Simulation summary

compound & case & theory & remark & closest argon–oxygen distance, charge state +2 [Å] \\
\hline
cubic CeO$_2$ & argon interstitial (Ar$_\text{i}$) & DD-RSH-CAM & the guest may have taken a host atom's site; this charge state isn't settled & 2.54 \\